RbKCdO2 (I4mm) by PBEsol -> elastic stiffness coefficient c13 23.80 GPa, elastic stiffness coefficient c33 82.63 GPa, elastic stiffness coefficient c44 9.07 GPa, 50th-percentile optical transition energy 5.493 eV, Poisson's ratio (Hill) 0.310, longitudinal acoustic velocity (polycrystalline average) 3.452 km s⁻¹
Al4Te2SeS (R3m) by rVV10 -> elastic stiffness coefficient c13 12.64 GPa, elastic stiffness coefficient c33 35.24 GPa, elastic stiffness coefficient c44 9.30 GPa, Poisson's ratio (Hill) 0.261